{"compound": "hydroxylated monoclinic HfO₂(1̄11) surface (2.3 terminal OH/nm², 2.3 bridging OH/nm²)", "system": "surface Hf atom (bonded to 6 O, and to N of the adsorbate; 1.8 Å below the adsorbate-free surface's top heavy atom) beside intact adsorbed SiH3(NMe2), coverage 0.76 × 10¹⁴ cm⁻²", "method": "r2SCAN on r2SCAN+rVV10 geometries", "atoms-in-molecules (AIM) charge on Hf in the ground state [e]": 2.65, "Hf Bader charge (core-hole state, incl. hole charge) [e]": 2.77}